Simulation summary

According to r2SCAN+rVV10, triclinic MgTaO4 (P-1) has a volume of 11.8 Å³/atom. At the DFT (PBEsol) level, Ta3Ge (P42/n) shows an energy of formation of -0.32 eV/atom. At the HSE06 with spin-orbit coupling where it matters, at 300 K level, monoclinic Ag8InGa7O16 (C2/m) (carriers: electrons) shows a density-of-states mass of the electrons in HSE06 of 0.38 mₑ. According to r2SCAN meta-GGA, tetragonal SrCa2Mg (P4mm) has a volume of 40.4 Å³/atom. At the r2SCAN+rVV10 level, rhombohedral HoBiTe3 (R3m) (remark: 4f moments left out) shows a net moment of 0.00 μB/atom. According to r2SCAN meta-GGA, the (110) surface of WGe2 (I4/mmm) (slab: large) has an adsorption energy of CO by r2SCAN of -2.261 eV. According to r2SCAN+rVV10, a (10-10) slab of trigonal Na2GeTeO6 (P-31c) has a semilocal ionisation energy of 7.07 eV and a semilocal electron affinity of 3.05 eV. According to HSE06 hybrid DFT, triclinic Ca3PtV12O32 (P1) (remark: the magnetic order is undecided) has a largest atomic moment of 1.46 μB and a magnetisation of 0.07 T. According to r2SCAN meta-GGA, rhombohedral Mn24Co8Si32C (R3) (no spin) has an energy of formation of -0.23 eV/atom. According to r2SCANh, triclinic Pt7Sn8TcS8 (P1) has a net moment of 0.00 μB/atom. According to r2SCAN+U+rVV10, orthorhombic MnSn2O6 (Pbcn) has a shear modulus of 104 GPa and a Young's modulus of 268 GPa. According to r2SCAN meta-GGA, Zr5As2Te4 (R-3m) has a density of 6.75 g/cm³, an energy above competing phases of 22 meV/atom, a cohesive energy of 5.08 eV/atom and a states at Fermi level of 0.28 per eV per atom.